Calculated properties

compound, symmetry, case, theory, volume [Å³/atom]
tetragonal AgAlGeO4, I-4, under biaxial strain of +1.2% in the (001) plane, DFT-PBEsol, 14.3